Computed values

r2SCAN run on tetragonal CuPd2Sc3 in P4/mmm finished: cell parameter a = 3.283 Å, c = 9.831 Å, crystal density = 6.446 g/cm^3, mean NN distance = 2.833 Å, average bond length from Cu to its 8 closest atoms = 2.826 Å
HSE06 run on tetragonal Pd5Pt4Ge4 in I4/m, (101) face, 3.7 Å film finished: vacuum work function = 4.70 eV
HISS run on rhombohedral InYSe2 in R3m, (11-20) face, 4.0 Å film finished: IP = 5.96 eV
HSE06 run on tetragonal Al3Ni2Ta in P4/mmm, (110) face, 6.1 Å film finished: calculated band-gap energy = 0.00 eV
PBEsol run on RuRhAlSi in F-43m, (110) surface, 8.3 Å film finished: vacuum work function = 4.97 eV
r2SCAN+rVV10 run on RbCdIrCl6 in P312, (11-20) surface, 9.8 Å film finished: E_vac − E_CBM = 5.24 eV
HSE06 run on cubic AlCr in Fd-3m, Cr(Al)^0 center, 32-atom cell (remark: doubtful) finished: calculated HOMO-LUMO energy gap ΔEHL = 0.170 eV, M_tot per cell = 3 Bohr magnetons, max. atomic spin moment ms = 3.516 Bohr magnetons
LDA run on trigonal LuY3La2O9 in P3m1, v(La)^0 center (site 1 of 2), 45-atom cell finished: calculated largest eigenvalue gap in the neighborhood of the Fermi level = 3.732 eV, calculated HOMO-LUMO energy gap ΔEHL = 0.000 eV